Computed values

Calculations on gaseous AlH(iBu) (name: hydrido(isobutyl)aluminium) with ωB97X-D3(BJ) yield a net atomic charge of aluminum in the Hirshfeld scheme of 0.33 e, a charge from Hirshfeld population analysis on the lone H bound to the central Al of -0.17 e, a Hirshfeld charge on the isobutyl ligand of -0.15 e, a Hirshfeld spin population on the Al atom of 0.77, a Hirshfeld atomic spin population of the lone hydrogen atom on the central aluminum of 0.08 and a Hirshfeld spin population on the isobutyl ligand of 0.15.
With LC-ωPBE-D3(BJ)/SMD//B3LYP-D4, we obtain for the reaction H2O2 + SiH4 → H2O + SiH3(OH) in aqueous solution (1 M undissociated species in pure water, implicit solvent only) (remark: checked against only a few measurements) a change in Gibbs energy on reaction at 25 °C of -413.0 kJ/mol.
Calculations on an O atom (bonded to 2 In and 2 Zn; 3.48 Å from the defect) at an O vacancy holding one H (charge +1; as H on metal; the missing O was bonded to 3 In and 1 Zn; nearest metals In at 2.0 Å, In at 2.2 Å, Zn at 2.2 Å, In at 2.7 Å and In at 3.5 Å) in amorphous In-Ga-Zn oxide (In:Ga:Zn = 5:1:3) with LAK on r²SCAN geometries (remark: such values missed their lab check; a learned potential made the glass; the sign means little, as η is near 1) yield a C_Q (e²qQ/h) of ¹⁷O of -3.06 MHz.
With optB88-vdW//r²SCAN+rVV10, we obtain for butanethiol adsorbed on AlN(0001) with 3/4 ML NH2 and 1/4 ML NH3 on the top-layer Al atoms (lateral cell area: 1.00 nm²) (remark: not checked against measurements; the polar slab has an unscreened field) a molecular ΔE_ads (negative for binding) of -0.66 eV.
With PBE0-D3(BJ)//ωB97X-D3(BJ), we obtain for the gas-phase reaction e + SnOI2 → SnOI + I⁺ + 2e (remark: not checked against measurements) a thermochemical reaction threshold ΔE(0 K) of 12.15 eV.
Calculations on the etch step (*Ge)2(*SiH)SiF + HF(g) → (*Ge)(*SiH)SiF2 + *GeH (HF breaking the Si-Ge back bond; Ge in place of two of the site's Si neighbours) on (2×1)-reconstructed Si(100) carrying one H on every dimer atom (lateral cell area of 1.18 nm²) with transition-state theory on rev-vdW-DF2//r²SCAN+rVV10 (remark: r2SCAN+rVV10 missed its lab check on barriers) yield a log10 of the rate of passing over the activation barrier in s⁻¹ per available site, gas reactant at 1 Torr, 25 °C of -14.6, a log10 of the rate of passing over the activation barrier in s⁻¹ per available site, gas reactant at 1 Torr, 250 °C of -7.0, a log10 of the rate of passing over the activation barrier in s⁻¹ per available site, gas reactant at 1 Torr, 600 °C of -2.9, a log10 of the rate constant (s⁻¹) from the adsorbed state at 25 °C of -10.0, a log10 of the rate constant (s⁻¹) from the adsorbed state at 250 °C of -0.5 and a log10 of the rate constant (s⁻¹) from the adsorbed state at 600 °C of 4.6.
With r²SCAN on r²SCAN+rVV10 geometries, we obtain for a freestanding HfO2 membrane with (001) faces and 6 cation layers, derived from the tetragonal P42/nmc polymorph (indexing cell 3.6 Å × 3.6 Å × 5.2 Å, NH3 uptake of 2 per 25 Å² per side) (remark: not checked against measurements; it may have no barrier to the lower form; sensitive to the arrangement of H; only metastable) a magnitude of the vacuum potential step across the slab of 0.01 eV.
Calculations on the SiH adsorbate on Ru(0001) with rev-vdW-DF2 (remark: this method missed its lab check) yield an energy of formation from SiH4(g) and H2(g) of -1.64 eV.
Calculations on CH3CHC* on Si-terminated TiSi(210) (cell axes b < c < a) with rev-vdW-DF2 yield a sum of net atomic Bader charges over the adsorbate of -1.26 e, an adsorption-induced work function shift Δφ for a surface area of 0.97 nm² per adsorbate of -0.34 eV and a wavenumber of the stiffest harmonic adsorbate mode of 3013 1/cm.
Calculations on (La,Gd):HfO2, tetragonal P42/nmc, 3.12% La plus 3.12% Gd cation-site substitution with compensating vacancies on 1.56% of O sites (cell and ions relaxed to zero stress, single Hf30LaGdO63 SQS cell) with r²SCAN+rVV10 (remark: the tetragonal cell is distorted, and is tetragonal only on average) yield an effective coordination number of O of 3.4 and a mean bond distance of O to its bonded neighbours of 2.141 angstrom.
Calculations on wurtzite Al0.67Sc0.33N with substitutional Si (2.08% of cations) and substitutional C (2.08% of anions) (cell and ions relaxed to zero stress, single Al31Sc16SiCN47 SQS cell) with r²SCAN+rVV10 yield a mass density ρ of 3.392 g/cm^3, an effective polar phonon frequency normal to the c axis of 616 1/cm and a c-axis effective polar phonon wavenumber of 486 1/cm.
Calculations on TiP-type ZrP (relaxed using the r2SCAN functional) with r²SCAN with spin–orbit coupling yield a ρ₀λ product along a (constant mean free path approximation) of 22.2 ×10⁻¹⁶ Ω m², a product of bulk resistivity and electron mean free path for current along c, with constant mean free path of 37.5 ×10⁻¹⁶ Ω m² and a ρλ product (constant mean free path, from the direction-averaged conductivity) of 25.7 ×10⁻¹⁶ Ω m².